Computed values

SiHF2(ads) → SiHF(ads) + F(ads) on the W(110) surface | r2SCAN+rVV10//rev-vdW-DF2 (remark: the same calculation in rev-vdW-DF2 missed its lab check) | activation energy from the adsorbed reactant 0.32 eV
surface reaction Ru(cyclo[CCHCHCHCH])(CH3)(CO)2_ads → Ru(CH3)(CO)2_ads + cyclo[CCHCHCHCH]_ads on Ru(0001) | r2SCAN+rVV10//rev-vdW-DF2 (remark: the same calculation in rev-vdW-DF2 missed its lab check) | activation energy from the adsorbed reactant 1.03 eV
the reaction Hf(NH2)Cl3* → Hf(NH2)Cl2* + Cl* on Hf/N-terminated HfN(100) | r2SCAN+rVV10//rev-vdW-DF2 (remark: the same calculation in rev-vdW-DF2 missed its lab check; the program warned about an electronic state) | activation energy from the adsorbed reactant 1.14 eV
elementary step OH* → H* + O* on the Ru/Si-terminated (110) surface of RuSi in the CsCl structure | optB88-vdW//rev-vdW-DF2 (remark: the same calculation in rev-vdW-DF2 missed its lab check) | activation energy from the adsorbed reactant 1.34 eV
surface reaction CCH2CH2CCCH2CHC_ads → CH2CCCH2CHC_ads + CH2C_ads over Ir(211) | rev-vdW-DF2 (remark: this method missed its lab check) | activation energy from the adsorbed reactant 1.74 eV
reaction Cu(hfac)2* → Cu(CF3C(O)CC(CF3)O)(hfac)* + H* on Al-terminated θ-CuAl2(001) precovered with 1.1 hfac per nm², 1.83 nm² cell, hfac: hexafluoroacetylacetonate | rev-vdW-DF2 (remark: this method missed its lab check on clean surfaces' barriers; the surface itself rearranges; the layer rearranges into a higher form than its reference, and a lower one may exist) | activation energy from the adsorbed reactant 2.59 eV | Ea,app (from the gas-phase reactant) -3.07 eV | transition-state energy relative to that on the clean surface, both referenced to the gas phase 0.84 eV
CH3C(O)CHO(ads) → CH3C(CH)O(ads) + O(ads) on the Cu(111) surface | r2SCAN+rVV10//rev-vdW-DF2 (remark: the same calculation in rev-vdW-DF2 missed its lab check) | activation energy from the adsorbed reactant 1.52 eV | Ea,app (from the gas-phase reactant) -0.15 eV
the reaction Ti(NH)F2* → TiNF2* + H* on N/Ti-terminated TiN(100) | RPBE//rev-vdW-DF2 | activation energy from the adsorbed reactant 1.44 eV
the reaction SiCl2F2* → SiClF2* + Cl* on Si-terminated Mo3Si(110) | r2SCAN+rVV10//rev-vdW-DF2 (remark: the same calculation in rev-vdW-DF2 missed its lab check; DFT didn't follow the whole path) | activation energy from the adsorbed reactant 0.34 eV | Ea,app (from the gas-phase reactant) -0.05 eV
reaction Mo(CH3NCH2)(N(CH3)2)* → Mo(N(CH3)2)* + CH3NCH2* on Mo(321) | r2SCAN+rVV10//rev-vdW-DF2 (remark: the same calculation in rev-vdW-DF2 missed its lab check) | activation energy from the adsorbed reactant 0.81 eV
*CH3Br → *CH3 + *Br on Al3Ti(110) (Al-terminated) | rev-vdW-DF2 (remark: this method missed its lab check) | activation energy from the adsorbed reactant 0.60 eV | Ea,app (from the gas-phase reactant) 0.23 eV
reaction Ir(acac)3* → Ir(CH3C(O)CHC(CH2)O)(acac)2* + H* on Al/Ir-terminated IrAl(110), acac: acetylacetonate | optB88-vdW//rev-vdW-DF2 (remark: the same calculation in rev-vdW-DF2 missed its lab check) | activation energy from the adsorbed reactant 0.68 eV | Ea,app (from the gas-phase reactant) -0.78 eV
surface reaction HCl_ad → Cl_ad + H_ad on Rh(111) in the presence of 6.0 preadsorbed I per nm², surface cell area 1.01 nm² | r2SCAN+rVV10//rev-vdW-DF2 (remark: the same calculation in rev-vdW-DF2 missed its lab check on clean surfaces' barriers; the slab's lower magnetic state isn't used) | activation energy from the adsorbed reactant 0.08 eV | transition-state energy relative to the separately adsorbed products 0.88 eV
reaction CHCHC* → CHC* + CH* on Si-terminated IrSi(011) (axes b < a < c) | rev-vdW-DF2 (remark: this method missed its lab check; the barrier may be far too high, as the path may not begin at the reactant's lowest pose) | activation energy from the adsorbed reactant 1.79 eV
SiI4_ads → SiI3_ads + I_ads on silicon-terminated TiSi2(111) with the C54 structure | r2SCAN+rVV10//rev-vdW-DF2 (remark: the same calculation in rev-vdW-DF2 missed its lab check; the saddle is mainly another motion than the bond's breaking) | activation energy from the adsorbed reactant 0.18 eV | Ea,app (from the gas-phase reactant) -0.55 eV
*Al(C2H5)F → *Al(C2H5) + *F on the Al/Ni-terminated NiAl(110) facet | rev-vdW-DF2 (remark: this method missed its lab check; the top lies below the separated reactants or products) | activation energy from the adsorbed reactant 0.72 eV
surface reaction CHNH_ads → CH_ads + NH_ads at the Co/Si-terminated (110) surface of CoSi2 | RPBE//rev-vdW-DF2 | activation energy from the adsorbed reactant 1.14 eV
*SiFCH3 → *SiCH3 + *F on TaSi2(10-12) (Si-terminated) | RPBE//rev-vdW-DF2 (remark: the surface itself rearranges) | activation energy from the adsorbed reactant 0.45 eV
the reaction SiCl3F* → SiCl2F* + Cl* on Ni-terminated δ-Ni2Si(100) (axes b < a < c) | RPBE//rev-vdW-DF2 (remark: the reactant is unbound in this method, so this means little) | activation energy from the adsorbed reactant 0.42 eV
surface reaction Al(C2H5)2Cl_ads → Al(C2H5)Cl_ads + C2H5_ads at the Al/Co-terminated (110) surface of CoAl | optB88-vdW//rev-vdW-DF2 (remark: the same calculation in rev-vdW-DF2 missed its lab check) | activation energy from the adsorbed reactant 0.06 eV | Ea,app (from the gas-phase reactant) -1.70 eV
CH3CH(CH2)NC(CH3)NCH(CH3)CH3(ads) → CH3CH(CH)NC(CH3)NCH(CH3)CH3(ads) + H(ads) on the Co(0001) surface | RPBE//rev-vdW-DF2 | activation energy from the adsorbed reactant 0.65 eV
dissociation of Ru(CH3C(CH2)C(CH2)CH2)* into Ru* and CH3C(CH2)C(CH2)CH2* on Al-terminated RuAl(100) | optB88-vdW//rev-vdW-DF2 (remark: the same calculation in rev-vdW-DF2 missed its lab check; DFT didn't follow the whole path) | activation energy from the adsorbed reactant 1.45 eV
reaction cyclo[CH(SiH)CHCHCHCH]* → (Cp)* + SiH* on Si-terminated ZrSi2(021) (axes c < a < b) | RPBE//rev-vdW-DF2 | activation energy from the adsorbed reactant 0.24 eV
the reaction Rh(CH3)(PF3)2* → Rh(PF3)2* + CH3* on Al/Rh-terminated RhAl(110) | optB88-vdW//rev-vdW-DF2 (remark: the same calculation in rev-vdW-DF2 missed its lab check) | activation energy from the adsorbed reactant 0.15 eV
MoO2(NH)Cl* → MoO2Cl* + NH* on the Mo/N-terminated β-Mo2N(001) surface | RPBE//rev-vdW-DF2 (remark: the program warned about an electronic state) | activation energy from the adsorbed reactant 1.02 eV
the reaction CH3CH2CH3* → CH3CH2CH2* + H* on Si-terminated MnP-type RhSi(011) (axes b < a < c) | optB88-vdW//rev-vdW-DF2 (remark: the same calculation in rev-vdW-DF2 missed its lab check) | activation energy from the adsorbed reactant 1.26 eV | Ea,app (from the gas-phase reactant) 0.82 eV
dissociation of adsorbed PF into F and P adatoms on Si-terminated PtSi(011) (lattice constants b < a < c) | rev-vdW-DF2 (remark: this method missed its lab check) | activation energy from the adsorbed reactant 0.33 eV
reaction Al(N(CH3)2)2(CH3)* → Al(N(CH3)2)(CH3)* + N(CH3)2* on Al-terminated γ-TiAl(110) | rev-vdW-DF2 (remark: this method missed its lab check) | activation energy from the adsorbed reactant 0.77 eV | Ea,app (from the gas-phase reactant) -1.88 eV
elementary step CN_ads → C_ads + N_ads at the Si-terminated NbSi2(10-12) surface | optB88-vdW//rev-vdW-DF2 (remark: the same calculation in rev-vdW-DF2 missed its lab check; the surface itself rearranges; a much lower path may exist) | activation energy from the adsorbed reactant 1.38 eV
elementary step WOCl2* + * → WCl2* + O* on tetragonal WSi2(112) with Si termination | RPBE//rev-vdW-DF2 | activation energy from the adsorbed reactant 0.61 eV